Computed values

formula & case & functional & remark & result \\
\hline
Ir (single atom) / free-standing 1L h-BN with one V_N & at the first-order saddle point of the penetration path & r²SCAN+rVV10 & - & height above the sheet's mid-plane -0.23 Å; Bader charge of Ir -1.64 e; Hirshfeld moment of Ir 0.00 μB; net spin moment 0 μB; shortest Ir-B distance 1.83 Å; deformation energy of the sheet 4.23 eV \\
one Ni atom on free-standing monolayer 1T-PtS2 with one S vacancy in the upper face & where it lands from above & r²SCAN+rVV10 & this method missed its lab check & height above the sheet's mid-plane 1.26 Å \\
one Cr atom on a free-standing 1H-MoSe2 sheet with a MoSe3 vacancy complex cut from the top side, three Se neighbours of the missing Mo being absent & at the first-order saddle point of the penetration path & r²SCAN+rVV10 & - & height above the sheet's mid-plane -0.15 Å; Bader charge of Cr 0.81 e; Hirshfeld moment of Cr 3.04 μB; net spin moment 2 μB; shortest Cr-Se distance 2.31 Å; shortest Cr-Mo distance 2.65 Å \\
In/GaSe monolayer with one upper-face Se monovacancy (one In atom, no substrate) & as adsorbed, incident from above & r²SCAN+rVV10 & this method missed its lab check & height above the sheet's mid-plane 3.71 Å \\
single Au atom on a free-standing 1H-MoS2 sheet one layer thick, with one S vacancy on its upper face, stretched 4% biaxially & at the first-order saddle point of the penetration path & r²SCAN+rVV10 & - & height above the sheet's mid-plane -2.16 Å; Bader charge of Au 0.14 e; Hirshfeld moment of Au 0.01 μB; net spin moment 1 μB; shortest Au-S distance 2.27 Å; shortest Au-Mo distance 2.69 Å \\
Ru/1T-HfS2 monolayer with one upper-face S monovacancy (one Ru atom, no substrate) & at the first-order saddle point of the penetration path & r²SCAN+rVV10 & - & height above the sheet's mid-plane 0.01 Å; Bader charge of Ru -0.44 e; Hirshfeld moment of Ru 0.02 μB; net spin moment 0 μB; shortest Ru-S distance 2.42 Å; shortest Ru-Hf distance 2.46 Å \\
one Mn atom on free-standing monolayer 1H-MoTe2 with O in place of one Te of the upper face & at its deepest site & r²SCAN+rVV10 & - & height above the sheet's mid-plane 1.22 Å; Bader charge of Mn 0.78 e; Hirshfeld moment of Mn 3.29 μB; net spin moment 3 μB; shortest Mn-O distance 1.81 Å; shortest Mn-Mo distance 2.39 Å \\
Ga/1T-PtS2 monolayer with one upper-face S monovacancy (one Ga atom, no substrate) & adsorption geometry, approach from the underside & r²SCAN+rVV10 & this method missed its lab check & height above the sheet's mid-plane -2.91 Å \\
one W atom on free-standing monolayer 1H-MoSe2 with a vacancy of one Mo and three of its Se neighbours (cut from the upper face) & where it lands from below & r²SCAN+rVV10 & this method missed its lab check & height above the sheet's mid-plane -0.05 Å \\
one Mn atom on a free-standing 1H-WSe2 sheet with a WSe3 vacancy complex cut from the top side, three Se neighbours of the missing W being absent & as adsorbed, incident from above & r²SCAN+rVV10 & this method missed its lab check & height above the sheet's mid-plane 0.00 Å \\
Mg/GaSe monolayer with one upper-face Se monovacancy (one Mg atom, no substrate) & at the first-order saddle point of the penetration path & r²SCAN+rVV10 & - & height above the sheet's mid-plane -0.70 Å; Bader charge of Mg 1.61 e; Hirshfeld moment of Mg 0.00 μB; net spin moment 0 μB; shortest Mg-Ga distance 2.55 Å; shortest Mg-Se distance 2.61 Å \\
K/GaS monolayer with one upper-face S monovacancy (one K atom, no substrate) & as adsorbed, incident from above & r²SCAN+rVV10 & this method missed its lab check & height above the sheet's mid-plane 4.27 Å \\
V adatom on a free-standing 1H-WSe2 monolayer containing a single top-layer Se vacancy & as adsorbed, incident from above & r²SCAN+rVV10 & this method missed its lab check & height above the sheet's mid-plane 1.89 Å \\
one Ni atom on free-standing monolayer 1T-HfS2 with one S vacancy in the upper face & at the transition state for passing through & r²SCAN+rVV10 & - & height above the sheet's mid-plane 0.37 Å; Bader charge of Ni -0.52 e; Hirshfeld moment of Ni 0.00 μB; net spin moment 0 μB; shortest Ni-Hf distance 2.39 Å; deformation energy of the sheet 0.42 eV \\
one Ca atom on a free-standing 1H-MoS2 sheet with a MoS3 vacancy complex cut from the top side, three S neighbours of the missing Mo being absent & at the first-order saddle point of the penetration path & r²SCAN+rVV10 & - & height above the sheet's mid-plane -0.37 Å; Bader charge of Ca 1.39 e; Hirshfeld moment of Ca 0.00 μB; net spin moment 0 μB; shortest Ca-S distance 2.59 Å; shortest Ca-Mo distance 3.18 Å \\
one Sb atom on free-standing monolayer h-BN with a 21.8° tilt boundary of pentagons and heptagons, with N-N bonds & at the transition state for passing through & r²SCAN+rVV10 & - & height above the sheet's mid-plane -0.12 Å; Bader charge of Sb 1.50 e; Hirshfeld moment of Sb 0.54 μB; net spin moment 1 μB; shortest Sb-N distance 1.99 Å; shortest Sb-B distance 2.09 Å \\